DFT results

Im-3m Li(110) on P4132 Ta3Al2C(100), fit 4
functional: r2SCAN+rVV10
shortest distance across: 2.07 Å
contact potential: -0.843 eV

P-62m TaN(10-10) on P41212 TeO2(110)
functional: r2SCAN+rVV10
shortest distance across: 1.89 Å
interface dipole: 0.720 eV

KH(100) (Fm-3m) on top of Ge(100) (Fd-3m)
functional: r2SCAN+rVV10
shortest distance across: 1.74 Å
interface dipole: -4.28 eV

Ti3AlN(110) (Pm-3m) on top of RbYS2(10-14) (R-3m)
functional: r2SCAN+rVV10
shortest distance across: 2.42 Å
interface dipole: 0.767 eV

Ba2BiSbO6(01-12) (R-3) on top of NbFeSb(100) (F-43m), fit 3
functional: r2SCAN+rVV10
shortest distance across: 1.80 Å

MoP(10-10) (P-6m2) on top of BPO4(100) (I-4), fit 2
functional: r2SCAN+rVV10
shortest distance across: 2.91 Å
interface dipole: 0.0808 eV

YSe(100) (Fm-3m) on top of AlAs(100) (F-43m)
functional: r2SCAN+rVV10
shortest distance across: 2.76 Å
interface dipole: -1.50 eV

Hf(0001) (P6_3/mmc) on top of SrSb2O6(11-20) (P-31m)
functional: r2SCAN+rVV10
shortest distance across: 1.98 Å
interface dipole: 0.292 eV

P21/m MoTe2(001) on R3m MoS2(0001)
functional: r2SCAN+rVV10
shortest distance across: 3.52 Å
interface dipole: -0.117 eV

Co(100) (Fm-3m) on top of AlN(10-10) (P6_3mc)
functional: r2SCAN+rVV10
shortest distance across: 2.05 Å
interface dipole: 0.330 eV

ThTe(110) (Pm-3m) on top of Ag2SiO3(001) (P2_12_12_1)
functional: r2SCAN+rVV10
shortest distance across: 2.12 Å
interface dipole: -1.79 eV

P63/mmc Mg(0001) on P-4m2 AlInP2(112) [zincblende (110)]
functional: r2SCAN+rVV10
shortest distance across: 2.57 Å
interface dipole: -0.672 eV

IrO2(100) (P4_2/mnm) on top of LaAlO3(10-14) (R-3c)
functional: r2SCAN+rVV10
shortest distance across: 1.90 Å
interface dipole: 1.32 eV

Fm-3m Au(111) on P2/c Lu2WO6(100)
functional: r2SCAN+rVV10
shortest distance across: 2.31 Å
interface dipole: 0.525 eV

R-3m PtCoO2(0001) on P63mc AlN(11-20)
functional: r2SCAN+rVV10
shortest distance across: 2.09 Å
interface dipole: 0.208 eV

Co2Si(101) (Pnma) on top of PbSe(111) (Fm-3m)
functional: r2SCAN+rVV10
shortest distance across: 2.27 Å
interface dipole: 1.50 eV

Cu2GeTe3(101) (Imm2) on top of GdVO4(100) (I4_1/amd)
functional: r2SCAN+rVV10
shortest distance across: 1.98 Å
interface dipole: -0.101 eV

Co2MnSi(111) (Fm-3m) on top of Mo3Si(111) (Pm-3n)
functional: r2SCAN+rVV10
shortest distance across: 2.34 Å

NbSe2(0001) (P6_3/mmc) on top of HfO2(111) (Fm-3m)
functional: r2SCAN+rVV10
shortest distance across: 3.25 Å
interface dipole: -0.529 eV

Cmcm YSi(010) on F-43m BN(110)
functional: r2SCAN+rVV10
shortest distance across: 2.33 Å
interface dipole: -1.89 eV

P63/mmc Co(10-11) on Cmc21 Si2N2O(010)
functional: r2SCAN+rVV10
shortest distance across: 1.97 Å
interface dipole: -0.345 eV

CoPt(100) (P4/mmm) on top of GaN(110) (F-43m)
functional: r2SCAN+rVV10
shortest distance across: 1.91 Å
interface dipole: -0.328 eV

P-6m2 WC(10-10) on Immm LiC(101)
functional: r2SCAN+rVV10
shortest distance across: 2.46 Å
interface dipole: 0.539 eV

Zr(10-10) (P6_3/mmc) on top of SrO(100) (Fm-3m)
functional: r2SCAN+rVV10
shortest distance across: 2.14 Å
interface dipole: 3.19 eV

Au(111) (Fm-3m) on top of RbNdSe2(10-14) (R-3m), fit 2
functional: r2SCAN+rVV10
shortest distance across: 2.70 Å
interface dipole: 1.62 eV

Au(111) (Fm-3m) on top of InSe(0001) (R3m)
functional: r2SCAN+rVV10
shortest distance across: 2.73 Å
interface dipole: 0.692 eV

Ag(111) (Fm-3m) on top of Sm2O2Se(01-11) (P-3m1)
functional: r2SCAN+rVV10
shortest distance across: 2.39 Å
interface dipole: 1.18 eV

LaPd3(110) (Pm-3m) on top of SrP(10-10) (P-62m)
functional: r2SCAN+rVV10
shortest distance across: 2.30 Å
interface dipole: 1.46 eV

Pd2Ge(10-10) (P-62m) on top of HfZrO4(101) (P-1) [baddeleyite (-101)]
functional: r2SCAN+rVV10
shortest distance across: 1.83 Å
interface dipole: 0.740 eV

TmTl(110) (Pm-3m) on top of SmSF(001) (P4/nmm)
functional: r2SCAN+rVV10
shortest distance across: 2.66 Å
interface dipole: -0.847 eV

CoAl(110) (Pm-3m) on top of Bi2S3(100) (Pnma)
functional: r2SCAN+rVV10
shortest distance across: 2.24 Å
interface dipole: 0.563 eV

BaZrO3(110) (Pm-3m) on top of Cu2O(110) (Pn-3m)
functional: r2SCAN+rVV10
shortest distance across: 1.80 Å